{"compound": "otherwise H-covered Si(110)", "system": "band of the Si-H stretch of SiH bonded to three Si (mixed with the As-H stretch of AsH2 bonded to Ge; 2 modes per cell) at the reacting site after the step AsH3(g) → AsH2* + H* (at two bonded surface atoms (bare Ge and bare Ge)), 1.3 nm² cell", "method": "DFT (PBEsol)", "remark": "the product may have lower forms", "harmonic wavenumber (intensity-weighted mean) [cm-1]": 2090}
{"compound": "PtAl2", "space_group": "Fm-3m", "system": "fluorite-type structure, under a constant hydrostatic tension of 2 GPa, in tension along [111], other stresses relaxed, stress and strain counted from the hydrostatic state", "method": "DFT (PBEsol)", "true tensile stress (at 1% tensile strain) [GPa]": 1.27, "true tensile stress (at 2.5% tensile strain) [GPa]": 2.96, "true tensile stress (at 5% tensile strain) [GPa]": 5.70, "true tensile stress (at 7.5% tensile strain) [GPa]": 8.21, "true tensile stress (at 10% tensile strain) [GPa]": 10.1, "true tensile stress (at 12.5% tensile strain) [GPa]": 11.6}
{"compound": "α-cristobalite SiO2(101) with 4.9 single silanols per nm²", "system": "O atom (in C3H9O4Si; bonded to H and O; donating an H bond to O) of the adsorbed product of the step O-SiHMe(OEt)* + O3 → O-SiMe(OEt)(OOOH)* (earlier: SiHMe(OEt)2 binds at O-H and loses OEt as EtOH), coverage 0.61 per nm²", "method": "r²SCAN ΔSCF on r²SCAN+rVV10 geometries", "remark": "its lab check passed, but had no case like this; the product may have lower forms", "initial-state part of the O 1s shift (relative to the substrate's own line) [eV]": 1.68}
{"compound": "monoclinic zirconia", "system": "tantalum at the zirconium position paired with yttrium at the zirconium position (Ta_Zr–Y_Zr), charge -1, spin 1/2, about C1 symmetry, nucleus: Y with 7 O at 2.18 to 2.37 Å, part of the defect, 3.34 Å from the atom with the most spin", "method": "DD-PBE0 on HSE06 geometries", "net spin on the atom (in its Voronoi cell) [electrons]": 0.000}
{"compound": "amorphous In-Ga-Zn-O (In:Ga:Zn = 1:4:1)", "system": "O atom (bonded to 1 In and 3 Ga; 2.83 Å from the defect) at an O vacancy holding two H (charge 0; as two H on metals; the missing O was bonded to 3 Ga and 1 Zn; nearest metals Ga at 1.7 Å, Ga at 2.0 Å, Ga at 2.4 Å, Zn at 2.7 Å and Ga at 3.5 Å)", "method": "r2SCAN meta-GGA", "remark": "such values missed their lab check; a learned potential made the glass", "quadrupole coupling C_Q of ¹⁷O [MHz]": 1.95, "field-gradient asymmetry η": 0.41}
{"compound": "surface reaction NiCl2* + B* ⟶ NiCl* + BCl* on the Ni(111) slab", "method": "r²SCAN+rVV10//rev-vdW-DF2", "remark": "this method puts whole depositions too far uphill", "reaction energy (each species adsorbed separately) [eV]": -0.13}
{"compound": "O substituting for N at the 180° domain wall on (11-20) in wurtzite GaN", "system": "IDB in the armchair configuration, defect charge q = +1, DW area of 114 Å² per defect", "method": "LDA on r²SCAN+rVV10 geometries", "remark": "not checked against measurements; uncorrected for its images' field, which can attract the wall", "binding energy to the wall (positive if they attract) [eV]": 0.170, "size of its energy difference between the two domains [eV]": 0.000}
{"compound": "sinoite (disilicon dinitride oxide)", "system": "nitrogen antisite on the oxygen site paired with a nitrogen antisite on the oxygen site (N_O–N_O), charge -1, spin 1/2, about Cs symmetry, nucleus: Si with 4 N at 1.70 to 1.73 Å, 1.7 Å from the atom with the most spin, mean of 2 alike", "method": "DD-PBE0 on HSE06 geometries", "remark": "this charge is never the stable one; the isotropic part lacks core polarization", "isotropic ²⁹Si hyperfine coupling a [MHz]": 34.8, "axial ²⁹Si hyperfine coupling b (A∥ = a + 2b) [MHz]": -0.82}
{"compound": "corundum (alumina)", "system": "calcium at the aluminum position paired with zirconium at the aluminum position (Ca_Al–Zr_Al), charge +1, spin 1/2, about C1 symmetry, nucleus: Al with 6 O at 1.85 to 1.98 Å, 1.87 Å from the atom with the most spin", "method": "r²SCAN on HSE06 geometries", "remark": "the isotropic part lacks core polarization", "isotropic ²⁷Al hyperfine coupling a [MHz]": -11.2, "axial ²⁷Al hyperfine coupling b (A∥ = a + 2b) [MHz]": 0.65}
{"compound": "ZnF2(110) slab", "system": "reaction Zn* + PEt3(g) → Zn(PEt3)* at a top Zn atom (originally bonded to 5 F), lateral cell area of 1.65 nm²", "method": "r²SCAN+rVV10", "remark": "not checked against measurements", "reaction energy of the ligand's uptake [eV]": -2.29}
{"compound": "amorphous In-Ga-Zn-O (In:Ga:Zn = 2:1:2)", "system": "O atom (bonded to 2 In and 2 Zn; 2.67 Å from the defect) at an O vacancy holding two H (charge +2; as one H on metal and a hydroxyl; the missing O was bonded to 2 In and 1 Zn; nearest metals In at 1.8 Å, Zn at 2.5 Å, Zn at 2.7 Å, In at 2.8 Å and Zn at 3.2 Å)", "method": "LAK on r²SCAN geometries", "remark": "such values missed their lab check; a learned potential made the glass; the structure isn't a minimum in HSE06; includes a lasting rearrangement of the glass", "quadrupole coupling C_Q of ¹⁷O [MHz]": 2.33}
{"compound": "clean monoclinic HfO2(001) surface", "system": "surface Hf atom (bonded to 5 O, and to O of the adsorbate; 0.8 Å below the adsorbate-free surface's top heavy atom) beside intact adsorbed CO2, at a coverage of 0.95/nm²", "method": "PBEsol ΔSCF on r²SCAN+rVV10 geometries", "remark": "its lab check passed, but had no case like this; the surface is metastable, as it has a lower form; less sure for a transition metal in a compound", "core-level Hf 4f7/2 binding-energy shift (relative to the substrate's own line) [eV]": 0.15}
{"compound": "Pca2_1 ZrO2 (100) slab in vacuum (6 cation layers)", "system": "polar axis: c, supercell: 1×2 (51 Å²), surfaces: bare, defects per supercell: 2 Ga_Zr + 1 V_O, dopant position: outermost cation layer", "method": "LDA on r²SCAN+rVV10 geometries", "remark": "the same calculation in r2SCAN+rVV10 missed its lab check; the doped film is only metastable; the doped film is only metastable with the dopants in the middle", "segregation energy from the film's middle (negative if favorable) [eV per Ga]": -1.192}
{"compound": "gaseous Sn(C2H5)3(CH3)", "method": "ωB97X-D3(BJ)", "dipole moment [D]": 0.09}
{"compound": "H-covered Ge(110)", "system": "reaction GeH3(g) + H* → GeH4(g) (abstraction by a radical) at a surface Ge atom, 1.36 nm² slab cell", "method": "RPBE//r²SCAN+rVV10", "remark": "not checked against measurements", "reaction energy (from the separated reactants to the separated products) [eV]": -0.67, "reaction energy (from the separated reactants to the adsorbed products, before desorption) [eV]": -0.57, "desorption energy of the gaseous product [eV]": -0.10}
{"compound": "Ru(0001) with a (2×2) O adlayer at quarter-monolayer coverage in hcp hollows", "system": "band of the C-H stretch of CH3 bonded to C (the higher in wavenumber of 2 such; one mode per cell) at the reacting site after the step ZnEt2 → ZnEt* + Et*, lateral cell size 1.0 nm²", "method": "DFT (PBEsol)", "remark": "not checked against measurements; the product may have lower forms", "infrared intensity (per cell, field normal to the surface) [km/mol]": 0.9}
{"compound": "amorphous In-Ga-Zn-O (In:Ga:Zn = 1:3:6)", "system": "Zn atom (bonded to 4 O at 1.91 to 2.01 Å), pristine, quenched model 8", "method": "HSE06 on r²SCAN geometries", "remark": "such values missed their lab check; a learned potential made the glass; the sign means little, as η is near 1", "quadrupole coupling C_Q of ⁶⁷Zn [MHz]": -22.1}
{"compound": "O/Ir(111) at θ = 1/4 ML, fcc hollow sites, (2×2)", "system": "gain peak (mostly the antisymmetric C-H stretch of CH3 bonded to Pt; the lower in wavenumber of 2 such) in the infrared difference spectrum (after less before, reacting groups only, field normal to the surface, 20 cm-1 line width) of the step Pt(MeCp)Me3 → C9H15Pt* + H* (Pt(MeCp)Me3 dissociates at a C-H bond of the ring's methyl), lateral cell size 1.0 nm²", "method": "r²SCAN+rVV10", "remark": "such values missed their lab check in r2SCAN+rVV10; the product may have lower forms", "harmonic wavenumber [cm-1]": 3099}
{"compound": "ζ-niobium pentoxide", "system": "platinum interstitial (Pt_i)", "method": "DD-RSH-CAM", "remark": "this charge state isn't settled", "distance from the Pt atom to its nearest neighbour, O (charge +6) [Å]": 1.92, "distance from the Pt atom to its nearest neighbour, O (charge +5) [Å]": 1.92, "distance from the Pt atom to its nearest neighbour, O (charge +4) [Å]": 1.94, "distance from the Pt atom to its nearest neighbour, O (charge +2) [Å]": 1.99}
{"compound": "bare β-Ga2O3(010)", "system": "ordered monolayer of the phosphonic acid C12H27O3P (R-PO(OH)2 → RPO3H* + H*, R = dodecyl, H* on a surface anion), 2.91 molecules/nm², 2 per cell", "method": "rev-vdW-DF2", "remark": "this kind of calculation missed its lab check; such tilts were far too large; protons moved, so the layer isn't quite the equation's product; includes a rearrangement of the surface", "mean tilt of the tails from the surface normal [degrees]": 58.5}
{"compound": "amorphous Ga-Zn-O with Ga:Zn = 2:1", "system": "Ga atom (with a share of the trapped electrons; neighbours O at 1.88, 1.89 and 2.01 Å; nearest metal Zn at 2.39 Å; 3.34 Å from the defect) at interstitial H (charge -1; as a hydroxyl; nearest metals Ga at 2.5 Å, Zn at 2.6 Å, Ga at 2.7 Å, Zn at 2.7 Å and Zn at 2.9 Å)", "method": "HSE06 ΔSCF on r²SCAN geometries", "remark": "not checked against measurements; a learned potential made the glass; metals trap two of the electrons; includes a lasting rearrangement of the glass; without the cell's charged background, about 0.2 eV higher per unit of positive charge", "core-level Ga 2p binding-energy shift (relative to its element's mean in the defect-free film) [eV]": -0.92}
{"compound": "Cu (copper)", "space_group": "No. 225", "system": "Mo_Cu–Ti_Cu defect pair, 108-site cell, d_pair = 3.60 Å, site-to-site distance 3.57 Å, 4 host neighbors in common", "method": "r2SCAN meta-GGA", "remark": "this method missed its lab check on indium's pairs in Cu and Ag; the interaction reaches far, so further shells and periodic images may matter", "binding energy (positive if they attract) [eV]": 0.124}
{"compound": "TaB2 (tantalum diboride)", "space_group": "No. 191", "system": "Sb_i diffusion", "method": "r2SCAN meta-GGA", "magnetic moment of Sb (at the transition state) [μB]": 0, "relaxation volume (at the transition state) [Å³]": 37.3, "shortest Sb-B distance (at the transition state) [Å]": 2.22, "shortest Sb-Ta distance (at the transition state) [Å]": 2.59}
{"compound": "a-InGaZnO4 (cooling rate 3 K/ps)", "system": "In atom (with a share of the trapped electrons; neighbours O at 2.26, 2.32, 2.33 and 2.51 Å; nearest metal Zn at 2.93 Å; 1.63 Å from the defect) at an O vacancy (charge 0; the missing O was bonded to 1 In, 1 Ga and 1 Zn; nearest metals Zn at 1.5 Å, In at 1.6 Å, Ga at 2.6 Å, Ga at 3.3 Å and In at 3.7 Å)", "method": "HSE06 on r²SCAN geometries", "remark": "such values missed their lab check, which had only other elements; a learned potential made the glass", "quadrupole coupling C_Q of ¹¹⁵In [MHz]": -261, "field-gradient asymmetry η": 0.32}